{"compound": "RuPdZnGa", "space_group": "F-43m", "method": "WC", "calculated VBM–CBM gap [eV]": 0.00}
{"compound": "Ir3Sn2Pb", "space_group": "R32", "method": "N12", "N(E) within ~0.4 eV of EF [states/eV per atom]": 0.454}
{"compound": "MoIrZn", "space_group": "P4mm", "method": "HSE06", "N(E) within ~0.2 eV of EF [states/eV per atom]": 0.312, "polycrystalline shear modulus in the Voigt-Reuss-Hill approximation [GPa]": 126.2, "E_Hill [GPa]": 313.3, "c11 [GPa]": 484.1, "c12 [GPa]": 65.59, "c13 [GPa]": 138.3}
{"compound": "Ga2AlB2Sb5", "space_group": "R3m", "method": "PET-OMat-S (machine-learned potential)", "B0 [GPa]": 58}
{"compound": "InAl2PAs2", "space_group": "Cm", "method": "PBEsol", "effective mass of electrons [m_0]": 0.33}
{"compound": "Pd5GeSi4", "space_group": "P4/mmm", "method": "PET-MAD-S 1.6 (machine-learned potential)", "lowest optical phonon frequency at Γ (imaginary shown as negative) [1/cm]": 12.69}
{"compound": "TaNiCuZn", "space_group": "F-43m", "method": "PBEsol", "remark": "without LO-TO splitting", "highest optical phonon frequency at Γ [1/cm]": 211}
{"compound": "Mg3GaN", "space_group": "Pm-3m", "method": "HSE06", "formation enthalpy [eV atom⁻¹]": -0.38}
{"compound": "CaRu2SiP", "space_group": "I4mm", "system": "cell parameters taken from SrRu2SiP", "method": "r2SCAN", "N(E) within ~0.2 eV of EF [states/eV per atom]": 0.456, "directionally averaged bare plasma frequency [eV]": 4.161, "ab-plane unscreened plasma frequency [eV]": 4.018, "Drude plasma energy ħω_p along the c axis [eV]": 4.434, "ρ × λ (directional average) [10⁻¹⁶ Ω m²]": 15.08, "bulk resistivity × MFP, basal plane [10⁻¹⁶ Ω m²]": 15.89}
{"compound": "NbRuIrCo", "space_group": "Pmmm", "method": "r2SCAN", "bulk resistivity at room temperature [μΩ cm]": 12.4}
{"compound": "NiTaP2", "space_group": "P6_3/mmc", "method": "LDA", "mean atomic volume [Å3/atom]": 13.5}
{"compound": "Au2NiIn", "space_group": "I-4m2", "system": "on the lattice of Au2AgIn", "method": "PBEsol+DMFT", "largest paramagnetic-state d-shell local moment at long times [μB]": 0.339, "largest unscreened (instantaneous) d-shell local moment [μB]": 1.001, "quasiparticle mass enhancement 1/Z": 1.934}
{"compound": "LiYAuGa", "space_group": "F-43m", "method": "WC", "N(E) within ~0.2 eV of EF [states/eV per atom]": 0.510}
{"compound": "ZrNi2Si2", "space_group": "I4/mmm", "method": "HSE06", "remark": "without LO-TO splitting", "highest optical phonon frequency at Γ [1/cm]": 486}
{"compound": "Cs2Cd3Zr2S8", "space_group": "P-1", "method": "HSE06", "calculated Eg (direct) [eV]": 3.561}
{"compound": "Sc2InSb", "space_group": "R-3m", "method": "HSE06", "remark": "without LO-TO splitting", "highest optical phonon frequency at Γ [1/cm]": 235}